DFT results

Calculations on a surface In atom (bonded to 5 O, and to F of the adsorbate; 1.4 Å below the adsorbate-free surface's top heavy atom; one of 2 alike) beside reacted MoF6 (split into F5MoO (with O from the slab, on In) and F (on In)) on hydroxylated cubic bixbyite In2O3(111) (3.4 bridging OH/nm²) (coverage = 0.56/nm2) with r2SCAN+rVV10 (remark: other products may be lower) yield a minimum bond distance r_min(In–O) of 2.12 Å, a largest bonded In–O distance of 2.25 Å and a d(In–F_ads) of 2.19 Å.